Computed values

r2SCAN+D3(BJ) run on HfTi₄Se₅Te₅ (space group #156), neutral missing selenium atom (v_Se) (site 1 of 5), 45-atom supercell finished: mean density of states in a window of roughly ±0.4 eV centred on EF = 0.492 states/eV per atom